| Formula | System | Functional | Remark | Result |
|---|---|---|---|---|
| amorphous SiO2 with 4.1 OH per nm² | C atom (in C12H14Hf; bonded to H, 2 C and Hf; one of 8 alike) of the adsorbed product of the step O-H* + O-Hf(MeCp)2(OMe)* → (O)2Hf(MeCp)2* + MeOH (earlier: Hf(MeCp)2Me(OMe) binds at O-H and loses Me as CH4), coverage 0.69 per nm² | HSE06 ΔSCF on r2SCAN+rVV10 geometries | not checked against measurements; one small patch, and a learned potential made the glass; the surface is metastable, as it has a lower form; the product may have lower forms | core-level C 1s binding-energy shift (relative to C bonded to H, 2 C and Hf in gaseous Hf(MeCp)2Me(OMe), 1.42, 1.42 and 2.50 Å from its heavy neighbours) 0.43 eV |
| amorphous In-Ga-Zn oxide (In:Ga:Zn = 5:1:3) | Zn atom (neighbours O at 1.93, 1.94 and 2.02 Å; H at 1.65 Å; nearest metal Zn at 2.99 Å; 1.65 Å from the defect) at an O vacancy holding one H (charge -1; as H on metal; the missing O was bonded to 1 Ga and 2 Zn; nearest metals Zn at 2.0 Å, Zn at 2.0 Å, Ga at 2.1 Å, In at 2.6 Å and Ga at 3.3 Å) | r2SCAN ΔSCF | not checked against measurements; a learned potential made the glass; metals trap two of the electrons, and in HSE06 such forms are almost never as stable as charge +1; without the cell's charged background, about 0.2 eV higher per unit of positive charge | zinc 2p core-level binding energy minus its mean value in the film without defects 0.18 eV |
| amorphous In-Ga-Zn oxide (In:Ga:Zn = 5:1:6) | H atom (of a hydroxyl; nearest O at 0.968 and 2.79 Å; its O has Zn at 2.09 Å (which has 4 O), In at 2.32 Å (6 O), In at 2.39 Å (5 O)) at interstitial H (charge +1; as a hydroxyl; nearest metals Zn at 2.6 Å, In at 2.7 Å, In at 2.7 Å, In at 2.9 Å and Zn at 2.9 Å) | HSE06 on r2SCAN geometries | such values missed their lab check, which had only other elements; a learned potential made the glass | quadrupolar coupling C_Q(²H) 0.306 MHz; quadrupole asymmetry parameter η 0.03 |
| low-density amorphous structure of InGaZnO₄ at 5.53 grams per cubic centimetre | H atom (neighbours Ga at 1.65 Å (which has 3 O), Zn at 1.76 Å (3 O); nearest O at 2.78 and 2.80 Å) at an O vacancy holding two H (charge 0; as two H on metals; the missing O was bonded to 1 In and 2 Ga; nearest metals Ga at 1.6 Å, In at 2.2 Å, Ga at 2.5 Å, Zn at 2.9 Å and Ga at 3.6 Å) | DFT-r2SCAN | such values missed their lab check, which had only other elements; a learned potential made the glass | quadrupolar coupling C_Q(²H) 0.074 MHz; quadrupole asymmetry parameter η 0.19 |
| otherwise Cl-passivated Si(001)-2×1 surface | reaction H* + H* → H2(g) (recombinative desorption) at the two atoms of one dimer (Si-H and Si-H), 2.36 nm² cell | HSE06-D3(BJ)//r2SCAN+rVV10 with a ωB97M-V cluster correction | not checked against measurements | reaction energy including product desorption 2.35 eV; surface reaction energy excluding product desorption 2.23 eV; desorption energy E_des (gaseous product) 0.12 eV |
| β-ZrF₄ (100) facet | reaction Zr* + F* + NH3(g) → Zr(NH2)* + HF(g) at a top Zr atom (originally bonded to 6 F), 1.54 nm² cell | rev-vdW-DF2//r2SCAN+rVV10 | not checked against measurements | reaction energy of the ligand's uptake 0.84 eV |
| hafnon (HfSiO₄) | vacancy on the O sublattice (V_O), charge +1, spin 1/2, about Cs symmetry, nucleus: O with 1 Si at 1.66 Å and 2 Hf at 2.14 to 2.26 Å, 3.88 Å from the atom with the most spin | r2SCAN on HSE06 geometries | this charge is never the stable one; in a test radical the isotropic part was over 25% off the all-electron value | isotropic hyperfine parameter a for ¹⁷O -10.2 MHz; A_dip(¹⁷O) (A∥ = A_iso + 2A_dip) -1.83 MHz |
| gas-phase electron-impact dissociative ionization e + SiH₂(OSiH₃) → SiH₂⁺ + SiH₃O + 2e | - | B2GP-PLYP-D3(BJ)//ωB97X-D3(BJ) | not checked against measurements | thermochemical threshold Eth(0 K) 13.52 eV |